Computed values

Calculations on ordered In0.25Al0.75P (Amm2) (lattice parameters set to InAl3As4 values) with HSE06 yield a calculated band gap of 2.27 eV.
With r2SCAN, we obtain for strontium calcium gold phosphide (SrCaAuP) (F-43m) a formation energy of -1.02 eV/atom.
Calculations on SnMoS3Te (P3m1) with mBEEF yield a density of states within about 0.2 eV of the Fermi level of 0.105 states/eV per atom.
Calculations on the Sr-Ag-Mg compound Sr2AgMg (P4/mmm) with HSE06 yield a calculated band gap of 0.00 eV.
Calculations on the Ta-Au compound TaAu (P4/nmm) with optB88-vdW yield a formation energy of -0.11 eV/atom.
Calculations on indium aluminum phosphide (In3Al4P7) (R3m) with SOGGA11 yield a calculated smallest direct gap of 1.336 eV.
With WC, we obtain for vanadium zinc aluminum carbide (V4ZnAlC2) (P-6m2) a density of states within about 0.2 eV of the Fermi level of 0.586 states/eV per atom.
Calculations on Be2SbN3 (Cmc21) (on the lattice of Be2PN3) with evGW0@r2SCAN yield a calculated smallest direct gap of 4.194 eV.
Calculations on ordered MgSiP0.5Sb1.5 (C2) with HSE06 yield a calculated smallest direct gap of 1.390 eV.
Calculations on the Ba-Sr-Ca compound BaSr4Ca (P4/mmm) with WC (remark: without LO-TO splitting) yield a highest zone-center phonon of 135 cm-1.
With r2SCAN+rVV10, we obtain for calcium nickel carbide (CaNiC2) (Amm2) a density of states within about 0.2 eV of the Fermi level of 0.116 states/eV per atom.
Calculations on lithium yttrium telluride (LiYTe2) (I41/amd) with PBEsol (remark: doubtful) yield a static dielectric constant of 22.1.
With LDA, we obtain for Rb2CuAgZn2Se4 (C2/m) (-2.4% [100] uniaxial strain) a calculated smallest direct gap of 1.547 eV.
Calculations on the La-Pd-Ga compound LaPdGa (Imm2) with r2SCAN-L (remark: doubtful: it includes the strain energy of another functional's geometry) yield a formation energy of -0.86 eV/atom.
With r2SCAN, we obtain for ordered Ba0.25Ca0.75Ge2 (R32) a lowest optical phonon at the zone centre (negative if imaginary) of -40.86 cm⁻¹.
With PET-OMat-S (machine-learned potential), we obtain for AlFeB2O6 (R-3) (remark: not the ground state) an elastic constant C44 of 84.13 GPa, a Poisson's ratio (Hill average) of 0.252, a longitudinal speed of sound in a polycrystal of 9.497 km/s, a transverse speed of sound in a polycrystal of 5.466 km/s and an elastic Debye temperature of 878.7 K.
With sX-LDA, we obtain for barium silver antimonide (Ba2AgSb) (R3m) a calculated smallest direct gap of 0.863 eV.
With TPSS, we obtain for Na2Mg2PSb (P4mm) a formation energy of -0.60 eV/atom.
Calculations on tungsten iridium germanide (WIrGe) (F-43m) with HSE06 yield a density of states within about 0.2 eV of the Fermi level of 0.656 states/eV per atom, a mean Fermi velocity of 4.323 10⁵ m/s, a shear modulus (Hill average) of 62.48 GPa, a Young's modulus (Hill average) of 172.6 GPa, an elastic constant C11 of 305.6 GPa and an elastic constant C12 of 210.2 GPa.
Calculations on silver magnesium gallium oxide (AgMg2GaO4) (I-42m) (+3.38% shear, axes [001] and [100]) with DD-PBE0 yield a calculated smallest direct gap of 3.817 eV.
With MS-PBEl, we obtain for titanium ruthenium germanide (TiRu2Ge) (Fm-3m) a calculated band gap of 0.24 eV.
With PBEsol, we obtain for the Zr-Ga-Zn compound ZrGaZn2 (I4/mmm) an elastic Debye temperature of 306.8 K.
Calculations on ordered Hg0.5Cd0.5S0.5Te0.5 (R3m) with HSE06 yield a volume of 30.5 Å³/atom.
With r2SCAN, we obtain for ordered Mg0.2Hg0.2Zn0.6S (R3m) a static dielectric constant of 10.0.
Calculations on calcium thioaluminate (Cccm) with PBEsol yield an elastic Debye temperature of 389.1 K.
Calculations on lanthanum aluminum carbide (LaAl2C2) (P-3m1) with r2SCAN yield a resistivity at 300 K of 25.5 μΩ cm.
Calculations on indium aluminum arsenide (InAl5As6) (P3m1) with MGGAC yield a calculated smallest direct gap of 2.315 eV.
With PBEsol, we obtain for B3 beryllium telluride (+4.5% shear, axes [110] and [001]) an energy relative to the unstrained cell of 7.032 meV/atom and a shear stress of 2.275 GPa.
Calculations on beta-sodium disulfide ((0001)-plane biaxial strain: +2%) with PET-OMat-S (machine-learned potential) yield a mean lattice thermal conductivity at 300 K of 1.018 W/(m K), a lattice thermal conductivity across the c axis at 300 K of 1.169 W/(m K), a lattice thermal conductivity along the c axis at 300 K of 0.717 W/(m K) and a mean lattice thermal conductivity at 300 K with a single isotope of each element of 1.018 W/(m K).
With r2SCAN, we obtain for SiSeS (I212121) a formation energy of -0.62 eV/atom.
With PBEsol, we obtain for Al3N2P (P31m) a lowest optical phonon at the zone centre (negative if imaginary) of 164.9 cm⁻¹, a mean electronic relative permittivity of 6.611, a mean lattice thermal conductivity at 300 K of 36.20 W/(m K), a lattice thermal conductivity across the c axis at 300 K of 35.09 W/(m K), a lattice thermal conductivity along the c axis at 300 K of 38.41 W/(m K) and a mean lattice thermal conductivity at 300 K with a single isotope of each element of 36.21 W/(m K).
With HSE06, we obtain for the Nb-Ru compound NbRu3 (P63/mmc) (lattice parameters set to VRu3 values) a density of states within about 0.2 eV of the Fermi level of 0.759 states/eV per atom.